{"formula": "hydroxylated monoclinic ZrO2(-111), with 4.5 bridging OH per nm²", "case": "full inhibitor layer of butylphosphonic acid (bound by BuPO3H2 + OH* → PC4H10O3* + H2O), 1.33 nm² cell, 4.5 molecules per nm²", "xc": "r2SCAN+rVV10", "remark": "some protons have moved", "mean O-Zr bond length to the surface [angstrom]": 2.25, "mean P-Zr bond length to the surface [angstrom]": 2.89, "mean Bader charge summed over the atoms of a molecule's largest adsorbed fragment [e]": -0.86, "change in surface dipole moment per simulation cell from the uninhibited surface (positive when its positive end faces outward) [e Å]": 0.51}